Calculations on C15H17N5S2 (space group P-1) with r2SCAN+rVV10 yield an atomic volume of 9.5 Å³ per atom. With r2SCAN, we obtain for SrNiScSe3 (space group Cmcm) an atomic volume of 22.5 Å³ per atom.